Calculated properties

Calculations on trigonal HfRu<sub>2</sub>N<sub>3</sub> (space group P-3m1) with PBEsol yield a density of states within about 0.2 eV of the Fermi level of 0.652 states/eV per atom.
Calculations on rhombohedral Nb<sub>2</sub>Ta<sub>3</sub>Ru<sub>3</sub> (space group R-3m) (under an applied pressure of 6 GPa) with PBE yield a density of states within about 0.2 eV of the Fermi level of 0.977 states/eV per atom.
With PBEsol, we obtain for WPdSi (space group I4mm) a density of states within about 0.2 eV of the Fermi level of 0.922 states/eV per atom and a mean Fermi velocity of 3.206 10⁵ m/s.
Calculations on monoclinic PtRuNi<sub>2</sub>Si<sub>4</sub> (space group Pm) with r²SCAN yield a density of states within about 0.2 eV of the Fermi level of 0.272 states/eV per atom.
Calculations on monoclinic WMo<sub>4</sub>As<sub>4</sub>P (space group Cm) (+0.8% equibiaxial strain in (001)) with PBEsol yield a density of states within about 0.2 eV of the Fermi level of 0.446 states/eV per atom, an energy relative to the unstrained cell of 2.582 meV/atom and a mean in-plane stress, positive in tension of 3.386 GPa.
With WC, we obtain for orthorhombic FeCoB<sub>2</sub> (space group Amm2) a density of states within about 0.2 eV of the Fermi level of 0.635 states/eV per atom, a mean Fermi velocity of 2.051 10⁵ m/s, a spin polarisation near the Fermi level of -31.69 % and a largest spin moment on one atom of 0.945 μB.
With optB88-vdW, we obtain for WC-type NbN a density of states within about 0.2 eV of the Fermi level of 0.119 states/eV per atom.
With vdW-DF-cx, we obtain for trigonal WReS<sub>3</sub>Te (space group P3m1) a density of states within about 0.2 eV of the Fermi level of 0.441 states/eV per atom and a largest spin moment on one atom of 0.000 μB.
With PBEsol, we obtain for ZrVCN (space group P4/mmm) (remark: doubtful) a density of states within about 0.2 eV of the Fermi level of 0.627 states/eV per atom, a mean Fermi velocity of 4.317 10⁵ m/s, a shear modulus (Hill average) of 174.2 GPa, a Young's modulus (Hill average) of 428.8 GPa, an elastic constant C11 of 442.4 GPa and an elastic constant C12 of 193.8 GPa.
Calculations on hexagonal SbVBi<sub>2</sub>I<sub>2</sub> (space group P-6m2) (in the SbTaBi<sub>2</sub>I<sub>2</sub> lattice) with LAK yield a density of states within about 0.2 eV of the Fermi level of 0.656 states/eV per atom, a spin polarisation near the Fermi level of -3.23 % and a largest spin moment on one atom of 2.482 μB.
With r²SCAN, we obtain for rhombohedral InGaCuO<sub>4</sub> (space group R3m) a density of states within about 0.2 eV of the Fermi level of 0.115 states/eV per atom, a spin polarisation near the Fermi level of -93.12 % and a largest spin moment on one atom of 0.686 μB.
With PBEsol, we obtain for cubic BiSi<sub>3</sub> (space group Im-3m) a density of states within about 0.2 eV of the Fermi level of 0.541 states/eV per atom.
Calculations on trigonal MgCd (space group P3m1) with PBE+D3 (remark: doubtful: the k-mesh, or the interpolation on it, may be too coarse) yield a density of states within about 0.2 eV of the Fermi level of 0.397 states/eV per atom.
With r²SCAN, we obtain for hexagonal close-packed Mg a density of states within about 0.2 eV of the Fermi level of 0.370 states/eV per atom and a mean Fermi velocity of 10.01 10⁵ m/s.
Calculations on tetragonal HfTiN<sub>2</sub> (space group P4/mmm) with PBE yield a density of states within about 0.2 eV of the Fermi level of 0.417 states/eV per atom and a mean Fermi velocity of 7.300 10⁵ m/s.
With PBEsol, we obtain for trigonal Si<sub>2</sub>GeSn (space group P3m1) (-2.25% uniaxial deformation along [1-100]) a density of states within about 0.2 eV of the Fermi level of 0.134 states/eV per atom, an energy relative to the unstrained cell of 2.877 meV/atom and a uniaxial stress, positive in tension of -1.762 GPa.